* cubic diamond (carbon), N-Mg pair (N_C–Mg_C), charge 0, spin 1/2, about Cs symmetry, nucleus: C with 4 C at 1.52 to 1.55 Å, 2.29 Å from the atom with the most spin: r2SCAN on HSE06 geometries net spin on the atom (in its Voronoi cell) 0.039 electrons
* single Ga atom on freestanding 1H-MoTe2 monolayer with an Te divacancy formed by removing the top and bottom Te atoms of one column: r2SCAN+rVV10 (remark: this method missed its lab check) energy relative to the free atom (at the transition state for passing through) -2.16 eV, energy relative to bulk Ga (at the transition state for passing through) 0.87 eV, energy relative to an adatom on the pristine sheet (at the transition state for passing through) -0.78 eV
* uncoated beta-Ga2O3(010), ordered monolayer of the carboxylic acid C13H26O2 (R-COOH → RCOO* + H*, R = dodecyl, H* on a surface anion), 1.46 molecules per square nanometre, with 1 in the computational cell: rev-vdW-DF2 (remark: this kind of calculation missed its lab check; such tilts were far too large) tilt of the tails from the surface normal 90 degrees
* single interstitial Na atom in a-HfAl2O5, charge +1 e, most stable site in each amorphous cell, cell-averaged: DFT (r2SCAN) (remark: a learned potential made the glass) Bader charge of Na 0.88 e, net spin moment 0.0 μB
* amorphous In-Ga-Zn-O (In:Ga:Zn = 4:1:1), O atom (bonded to 3 In and 1 Zn; 2.82 Å from the defect) at an O vacancy with one H 4.2 Å away (charge -1; as H on metal; the missing O was bonded to 1 In and 2 Ga; the metals nearest to the vacant site are Zn at 1.7 Å, In at 1.8 Å, In at 2.3 Å, In at 2.4 Å and Ga at 3.5 Å): LAK on r2SCAN geometries (remark: such values missed their lab check; a learned potential made the glass; metals trap two of the electrons, and in HSE06 such forms are almost never as stable as charge +1) quadrupole coupling C_Q of ¹⁷O 3.68 MHz
* O2_i molecule in a-In-Ga-Zn-O at an In:Ga:Zn atomic ratio of 2:1:2: DFT (r2SCAN) (remark: a learned potential made the glass; not checked against measurements, and a related check on crystals missed) standard deviation over sites beside voids of the transition level (0/-1) 0.20 eV, standard deviation over sites beside voids of the transition level (-1/-2) 0.34 eV
* Ir(cyclo[CCH2CH2CHCHCH2CH2CH])* → Ir* + cyclo[CCH2CH2CHCHCH2CH2CH]* on Ir(111) with 3.9 N/nm² preadsorbed, surface cell area 1.03 nm²: r2SCAN+rVV10//rev-vdW-DF2 (remark: the same calculation in rev-vdW-DF2 missed its lab check on clean surfaces' barriers; the layer rearranges into a higher form than its reference, and a lower one may exist; a lower path may have been missed; DFT didn't follow the whole path; the saddle is mainly another motion than the bond's breaking) reverse activation barrier from the separately adsorbed products 1.51 eV
* gaseous SiCl3(StBu), name: (tert-butanethiolato)trichlorosilane: binary-encounter-Bethe (BEB) theory on G0W0 levels//ωB97X-D3(BJ) (remark: this method missed its lab check) peak total electron-impact ionization cross section 28.1 Å²